Simulation summary

A (10-10) slab of intermetallic FeCo5 in P-62m (film 3.7 angstroms in thickness) was studied in DFT-PBEsol (remark: doubtful), where its spin polarisation in the vicinity of the Fermi level equals -66.45 %.
ScInN2 in P3m1 was studied in DFT-PBEsol (remark: without LO-TO splitting), where its maximum zone-center phonon frequency (no LO-TO splitting) equals 619 1/cm.
Within DFT-PBEsol, Ti substituting for V (site 1 of 3) in V3GaO8 in Cm (11.1% Ti) is found to have a M_tot per cell of 5 Bohr magnetons and a maximum spin magnetic moment on a single atom of 0.735 Bohr magnetons.
Within r²SCAN+D3(BJ)-ATM, a neutral Zr vacancy (site 2 of 3) in Zr8NO3 in C2/m (36-atom cell) is found to have an electronic density of states near the Fermi level (within about 0.4 eV) of 0.496 states/eV per atom.